gallium arsenide, Ir substituting for Ga (Ir_{Ga}), charge +1, spin 1/2, about C3v symmetry, nucleus: As with 4 Ga at 2.45 to 2.46 Å, 6.14 Å from the atom with the most spin, mean of 3 alike; PBEsol on HSE06 geometries (remark: sensitive to the k-mesh); ⁷⁵As nuclear quadrupole coupling constant 14.6 MHz; Voronoi spin population of the atom 0.017 electrons
gaseous TiCp(OMe), name: (cyclopentadienyl)(methoxo)titanium; CCSD(T)//ωB97X-D3(BJ) (remark: not checked against measurements); vertical ionization energy 6.09 eV; adiabatic ionization energy (AIE) 5.96 eV
wurtzite-structured Al₀.₈₆B₀.₁₄N(0001) thin film with titanium (0001) top and bottom electrodes shorted together, 8-cation-layer film, minority cations ordered in zigzag chains, hcp-Ti electrodes strained to the film lattice, monodomain; r2SCAN+rVV10 (remark: the same calculation in HSE06 missed its lab check; an electrode reconstructed; an interface reacted); conduction-band offset from the electrode Fermi level (P away from the interface) 1.60 eV; Φn (P pointing toward the interface) 1.60 eV; hole injection barrier at the electrode from which the polarization points away 3.13 eV; hole barrier height for polarization directed toward the interface 3.13 eV
aluminum nitride, Zn substituting for Al adjacent to H in an interstitial position (Zn_{Al}–Hᵢ), total magnetic moment 1 μB for q = -1 and 0 μB for q = -2; HISS (remark: one charge is never the lowest (negative U); the pair isn't bound at some charges; such values missed their lab check); free-to-bound emission linewidth at 0 K (electron capture in charge state -1) 0.85 eV; emission linewidth at 0 K for hole capture by the -2 charge state 0.68 eV
loss of one H atom from adsorbed Ir(CH₂CHCH₂)₃ to the Ir(211) surface, leaving Ir(CH₂CHCH₂)₂(CH₂CCH₂)* and H*, at a hydrogen precoverage of 5.5 atoms per nm², 1.82 nm² surface supercell; harmonic transition-state theory on optB88-vdW//rev-vdW-DF2 (remark: the same calculation in rev-vdW-DF2 missed its lab check on clean surfaces' barriers; may be too fast, as any rise to the separated fragments isn't counted); base-10 logarithm of the forward reaction rate constant in s⁻¹ at 200 °C 6.6; base-10 logarithm of the forward reaction rate constant in s⁻¹ at 300 °C 7.6; base-10 logarithm of the forward reaction rate constant in s⁻¹ at 400 °C 8.3
Mo(acac)(ads) + O(ads) → Mo(ads) + CH₃C(O)₂CHC(CH₃)O(ads) on Mo(111), acac: acetylacetonate; harmonic transition-state theory on optB88-vdW//rev-vdW-DF2 (remark: the same calculation in rev-vdW-DF2 missed its lab check on barriers; the saddle is only one stage's, and another may be higher; DFT didn't follow the whole path); log10 k_fwd (s⁻¹ per site, unit coverages) at 200 °C -5.1; log10 k_fwd (s⁻¹ per site, unit coverages) at 300 °C -2.0; log10 k_fwd (s⁻¹ per site, unit coverages) at 400 °C 0.1; log10 of the backward rate constant in site⁻¹ s⁻¹ at 300 °C and unit coverages 4.1
first transition state in the aqueous cleavage of the Ge-Ge bond of Ge(GeH3)(OH)2-GeH3 (a cluster model of germanium) by water, 2 further explicit waters, in pure water, direct path with no adduct; at this point: Ge-O forms, Ge-Ge breaks and H transfer; B3LYP-D4/C-PCM; interatomic distance r(Ge-Ge) for the bond to the departing group 3.372 Å; absolute value of the imaginary frequency 71 cm^-1; Ge-O distance (forming bond) 1.840 Å; forming bond–leaving group bond angle 76 °
N₂H₄(ads) → NH₂NH(ads) + H(ads) on Rh(111) at a PF₃ precoverage of 3.0 nm⁻², 1.01 nm² surface supercell; harmonic transition-state theory on optB88-vdW//rev-vdW-DF2 (remark: the same calculation in rev-vdW-DF2 missed its lab check on clean surfaces' barriers); base-10 logarithm of the forward reaction rate constant in s⁻¹ at 200 °C 4.4; base-10 logarithm of the forward reaction rate constant in s⁻¹ at 300 °C 5.9; base-10 logarithm of the forward reaction rate constant in s⁻¹ at 400 °C 6.9; log10 of the backward rate constant in site⁻¹ s⁻¹ at 300 °C and unit coverages 3.5